Computed values

O-site N with added F close to the a-SiO2/a-InGaZnO4 interface, 1.3 Å into the amorphous InGaZnO4 from interface 1
functional: HSE06
remark: one site in one model; includes a wider rearrangement of the stack; a lower state of another sort isn't counted; an unsure charge correction; its depth differs with its charge; not checked against measurements
fluorine binding energy with respect to interstitial F 5.1 Å into amorphous InGaZnO4 (positive = bound), Fermi level in the middle of the amorphous InGaZnO4 band gap: 2.17 eV